Compound; Case; Method; Remark; Result
α-cristobalite SiO2(101) with 4.9 single silanols per nm²; "C atom (in a molecule with no bond to the surface; bonded to 2 H, O and C; one of 4 alike) of intact adsorbed Si(OEt)4, coverage 0.61 per nm²"; HSE06 ΔSCF on r2SCAN+rVV10 geometries; not checked against measurements; core-level C 1s binding-energy shift (relative to C bonded to 2 H, O and C in gaseous Si(OEt)4) 0.45 eV
adsorbate-free Ru(0001); "C atom (in C2H5; bonded to 2 H and C, and to 3 Ru of the surface) of the adsorbed product of the step ZnEt2 → ZnEt* + Et*, adsorbed at an areal density of 0.99/nm²"; r2SCAN ΔSCF on r2SCAN+rVV10 geometries; "not checked against measurements; the product may have lower forms"; "binding-energy shift of the C 1s XPS peak, vacuum-referenced by adding the adsorbate-free surface's work function, relative to C attached to 3 H and one C in gas-phase ZnEt2 -0.96 eV; initial-state part of the C 1s shift (relative to C bonded to 3 H and C in gaseous ZnEt2, after adding the adsorbate-free surface's work function) 2.78 eV; final-state (screening) part of the C 1s shift (relative to C bonded to 3 H and C in gaseous ZnEt2, after adding the adsorbate-free surface's work function) -3.74 eV"